Calculated properties

DFT (PBE) run on InVC2 [P3m1], +1% uniaxial strain along [0001] (remark: doubtful) finished: density of electronic states g(E) within roughly 0.2 eV on either side of the Fermi level = 0.346 states/eV per atom